tetragonal TiNbGa2As2 (space group P4mm) was studied in r2SCAN, where its average DOS within approximately ±0.2 eV of the Fermi level equals 0.458 states/eV per atom. Within optB88-vdW, tetragonal LaGaAsF (space group P4/nmm) is found to have an average DOS within approximately ±0.2 eV of the Fermi level of 0.481 states/eV per atom. Within vdW-DF-C09, rhombohedral In2Ga2As3Sb (space group R3m) is found to have an average DOS within approximately ±0.2 eV of the Fermi level of 0.037 states/eV per atom. Within BEEF-vdW, rhombohedral InAu2Sb (space group R-3m) is found to have an average DOS within approximately ±0.2 eV of the Fermi level of 0.494 states/eV per atom and an average band velocity magnitude at EF of 9.792 10⁵ m/s. Within OFR2, orthorhombic Ca2CuSi (space group Amm2) is found to have an average DOS within approximately ±0.2 eV of the Fermi level of 0.526 states/eV per atom and an average band velocity magnitude at EF of 3.859 10⁵ m/s. Within HSE06, tetragonal Si3CGe2 (space group I-4m2) is found to have an average DOS within approximately ±0.2 eV of the Fermi level of 0.020 states/eV per atom. Within M11-L, LiBeP (space group P63/mmc) is found to have an average DOS within approximately ±0.2 eV of the Fermi level of 0.053 states/eV per atom. Within PBEsol, K2AgAuTe2 (space group P-6m2) is found to have an average DOS within approximately ±0.2 eV of the Fermi level of 0.029 states/eV per atom, a shear modulus (VRH average) of 15.57 GPa, a Hill Young's modulus EH of 39.75 GPa, a second-order elastic constant C11 of 86.02 GPa, a second-order elastic constant C12 of 46.43 GPa and a second-order elastic constant C13 of 10.56 GPa.